Computed values

- LiAgSn2Cl6 (R3): r²SCAN+rVV10 shifted to the HSE06 gap absorption threshold for vertical transitions at α = 1 μm⁻¹ 4.46 eV, calculated optical absorption onset relative to E_g 0.13 eV, absorption threshold for vertical transitions at α = 10 μm⁻¹ 4.55 eV, absorption coefficient at 589 nm from direct transitions 0.00 per μm, photovoltaic efficiency limit of a 0.5 μm film from direct optical transitions 0.0 %
- C12H12Eu2O16 (P-1): r²SCAN+rVV10 shifted to the HSE06 gap absorption threshold for vertical transitions at α = 1 μm⁻¹ 2.83 eV, calculated optical absorption onset relative to E_g 0.01 eV, absorption threshold for vertical transitions at α = 10 μm⁻¹ 2.85 eV, absorption coefficient at 589 nm from direct transitions 0.00 per μm, photovoltaic efficiency limit of a 0.5 μm film from direct optical transitions 6.4 %
- SrPb2MgCl8 (P2/m): r²SCAN+rVV10 shifted to the HSE06 gap absorption threshold for vertical transitions at α = 1 μm⁻¹ 4.99 eV, calculated optical absorption onset relative to E_g 0.35 eV, absorption threshold for vertical transitions at α = 10 μm⁻¹ 5.13 eV, absorption coefficient at 589 nm from direct transitions 0.00 per μm, photovoltaic efficiency limit of a 0.5 μm film from direct optical transitions 0.0 %
- KCaBeBr5 (C2/c): r²SCAN+rVV10 shifted to the HSE06 gap absorption threshold for vertical transitions at α = 1 μm⁻¹ 6.02 eV, calculated optical absorption onset relative to E_g 0.12 eV, absorption threshold for vertical transitions at α = 10 μm⁻¹ 6.42 eV, absorption coefficient at 589 nm from direct transitions 0.00 per μm, photovoltaic efficiency limit of a 0.5 μm film from direct optical transitions 0.0 %
- NaLiGeF6 (P312): r²SCAN shifted to the HSE06 gap absorption threshold for vertical transitions at α = 1 μm⁻¹ 9.14 eV, calculated optical absorption onset relative to E_g 0.26 eV, absorption threshold for vertical transitions at α = 10 μm⁻¹ 9.52 eV, absorption coefficient at 589 nm from direct transitions 0.00 per μm, photovoltaic efficiency limit of a 0.5 μm film from direct optical transitions 0.0 %
- Na2NpCl5 (Cmcm): r²SCAN+rVV10 shifted to the HSE06 gap absorption threshold for vertical transitions at α = 1 μm⁻¹ 3.84 eV, calculated optical absorption onset relative to E_g 0.07 eV, absorption threshold for vertical transitions at α = 10 μm⁻¹ 5.23 eV, absorption coefficient at 589 nm from direct transitions 0.00 per μm, photovoltaic efficiency limit of a 0.5 μm film from direct optical transitions 0.2 %
- K2MnI2Br2 (C2/m): r²SCAN+U+rVV10 shifted to the HSE06 gap absorption threshold for vertical transitions at α = 1 μm⁻¹ 4.56 eV, calculated optical absorption onset relative to E_g 0.39 eV, absorption threshold for vertical transitions at α = 10 μm⁻¹ 4.86 eV, absorption coefficient at 589 nm from direct transitions 0.00 per μm, photovoltaic efficiency limit of a 0.5 μm film from direct optical transitions 0.0 %
- Pr3WO6Cl3 (P63/m): r²SCAN shifted to the HSE06 gap (remark: 4f levels left out) absorption threshold for vertical transitions at α = 1 μm⁻¹ 4.54 eV, calculated optical absorption onset relative to E_g 0.03 eV, absorption threshold for vertical transitions at α = 10 μm⁻¹ 4.92 eV, absorption coefficient at 589 nm from direct transitions 0.00 per μm, photovoltaic efficiency limit of a 0.5 μm film from direct optical transitions 0.0 %
- Li7N2Br (Cmmm): r²SCAN shifted to the HSE06 gap absorption threshold for vertical transitions at α = 1 μm⁻¹ 3.11 eV, calculated optical absorption onset relative to E_g 0.45 eV, absorption threshold for vertical transitions at α = 10 μm⁻¹ 3.60 eV, absorption coefficient at 589 nm from direct transitions 0.00 per μm, photovoltaic efficiency limit of a 0.5 μm film from direct optical transitions 3.0 %
- Cs3Ca2PbF9 (P-3m1): r²SCAN shifted to the HSE06 gap absorption threshold for vertical transitions at α = 1 μm⁻¹ 6.74 eV, calculated optical absorption onset relative to E_g 0.10 eV, absorption threshold for vertical transitions at α = 10 μm⁻¹ 6.86 eV, absorption coefficient at 589 nm from direct transitions 0.00 per μm, photovoltaic efficiency limit of a 0.5 μm film from direct optical transitions 0.0 %
- C10H11NO4S (P-1): r²SCAN+rVV10 shifted to the HSE06 gap absorption threshold for vertical transitions at α = 1 μm⁻¹ 3.37 eV, calculated optical absorption onset relative to E_g 0.28 eV, absorption threshold for vertical transitions at α = 10 μm⁻¹ 4.03 eV, absorption coefficient at 589 nm from direct transitions 0.00 per μm, photovoltaic efficiency limit of a 0.5 μm film from direct optical transitions 1.4 %
- C12H16N6O2 (C2/c): r²SCAN+rVV10 shifted to the HSE06 gap absorption threshold for vertical transitions at α = 1 μm⁻¹ 3.96 eV, calculated optical absorption onset relative to E_g 0.03 eV, absorption threshold for vertical transitions at α = 10 μm⁻¹ 4.04 eV, absorption coefficient at 589 nm from direct transitions 0.00 per μm, photovoltaic efficiency limit of a 0.5 μm film from direct optical transitions 0.0 %
- BiOF (bismuth oxyfluoride) (Pnma): r²SCAN shifted to the HSE06 gap absorption threshold for vertical transitions at α = 1 μm⁻¹ 4.56 eV, calculated optical absorption onset relative to E_g 0.17 eV, absorption threshold for vertical transitions at α = 10 μm⁻¹ 5.29 eV, absorption coefficient at 589 nm from direct transitions 0.00 per μm, photovoltaic efficiency limit of a 0.5 μm film from direct optical transitions 0.0 %
- monoclinic yttrium borate: r²SCAN shifted to the HSE06 gap absorption threshold for vertical transitions at α = 1 μm⁻¹ 7.35 eV, calculated optical absorption onset relative to E_g 0.17 eV, absorption threshold for vertical transitions at α = 10 μm⁻¹ 7.69 eV, absorption coefficient at 589 nm from direct transitions 0.00 per μm, photovoltaic efficiency limit of a 0.5 μm film from direct optical transitions 0.0 %
- KAg2Br3 (Pmmn): r²SCAN+rVV10 shifted to the HSE06 gap absorption threshold for vertical transitions at α = 1 μm⁻¹ 3.88 eV, calculated optical absorption onset relative to E_g 0.97 eV, absorption threshold for vertical transitions at α = 10 μm⁻¹ 4.64 eV, absorption coefficient at 589 nm from direct transitions 0.00 per μm, photovoltaic efficiency limit of a 0.5 μm film from direct optical transitions 0.5 %
- K2U2MoO10 (P21/c): r²SCAN shifted to the HSE06 gap absorption threshold for vertical transitions at α = 1 μm⁻¹ 3.84 eV, calculated optical absorption onset relative to E_g 0.11 eV, absorption threshold for vertical transitions at α = 10 μm⁻¹ 4.14 eV, absorption coefficient at 589 nm from direct transitions 0.00 per μm, photovoltaic efficiency limit of a 0.5 μm film from direct optical transitions 0.2 %